transition-state theory on HSE06-D3(BJ)//r2SCAN+rVV10 predicts that the etch step (*O)3SiF + HF(g) + H2O(g) → (*O)2SiF2 + *OH + H2O(g) (HF breaking the Si-O back bond, with H2O as the proton's relay) on amorphous SiO2 with a surface OH concentration of 4.1 × 10¹⁴ cm⁻² (at a site where one Si atom starts bonded to F at 1.59, O at 1.60, O at 1.62, O at 1.63 Å, 1.45 nm² cell) (remark: r2SCAN+rVV10 missed its lab check on barriers; a higher saddle may lie on the way; one patch of a glass that a learned potential made; one site of one small amorphous model; the reference surface relaxed to a lower form; the surface is metastable, as it has a lower form) has a lg(k/s⁻¹) at 25 °C, reactant already adsorbed of -0.9, a lg(k/s⁻¹) at 250 °C, reactant already adsorbed of 4.3 and a lg(k/s⁻¹) at 600 °C, reactant already adsorbed of 7.1.
DD-PBE0 on HSE06 geometries predicts that the Mg–vacancy complex (MgZn–VZn) in wurtzite zinc(II) oxide (charge -1, spin 1/2, about Cs symmetry) has a combined contribution of all magnesium atoms to the net spin magnetisation of 0.00 electrons, a combined contribution of all oxygen atoms to the net spin magnetisation of 0.98 electrons and a combined contribution of all zinc atoms to the net spin magnetisation of 0.02 electrons.
PBEsol predicts that wurtzite Al0.67Sc0.33N with Si on 8.33% of the cation sites and C on 8.33% of the anion sites (stress-free, one quasi-random Al28Sc16Si4C4N44 cell) (remark: the same calculation in r2SCAN+rVV10 missed its lab check) has a thickness-extensional coupling factor squared, k_t² of 25.1 %.
TASK on r2SCAN geometries predicts that the embedded four-layer slab with hexagonal stacking on (111) in GaN (gallium(III) nitride) [F-43m] (both faces together, repeated every 49 Å) (remark: not checked against measurements; a shift away from the gap comes only from the repetition) has a calculated bandgap narrowing of 0.083 eV, a ΔE_v relative to the perfect crystal of 0.090 eV and a conduction band minimum relative to that of the pristine bulk of 0.006 eV.
ωB97X-D3(BJ) predicts that gaseous In(SH)⁻ (doublet, anion of: (sulfanyl)indium) has a ZPE correction of 0.214 eV.
r2SCAN + T-matrix and Boltzmann transport gives a vacancy on O's site in ZnInGaO4 [R3m] (ordered model, (3 Ga + 1 Zn)-coordinated O site, charge +2, no free-carrier scattering, 1e20 defects/cm³, averaged over directions) (remark: this method missed its lab check on dopants that give free carriers; the defect's scattering is probably a little low; the change in the bonds probably reaches beyond the atoms calculated; the real, disordered material conducts heat much less well; probably a little high, from the phonon mesh; a lower structure may have been missed; this charge state may not be the stable one) a decrease in the lattice contribution to the thermal conductivity at 300 K of 20 % and a defect-induced thermal resistivity at 300 K of 10 m K/kW.
LAK on r2SCAN geometries gives an O atom (bonded to 3 In and 1 Ga at 1.98 to 2.43 Å) in amorphous In-Ga-Zn oxide (In:Ga:Zn = 4:1:1) (defect-free, quenched sample 3) (remark: such values missed their lab check; a learned potential made the glass; the sign means little, as η is near 1) a ¹⁷O quadrupole coupling C_Q (eQV_zz/h) of -1.48 MHz.
r2SCAN+rVV10 predicts that polar orthorhombic (Pca21) HfO2 with Y on 12.5% of the cation sites and Nb on 12.5% of the cation sites (stress-free, one quasi-random Hf24Y4Nb4O64 cell) has a CN_eff(O) of 3.3 and a mean bond length of oxygen atoms of 2.126 Å.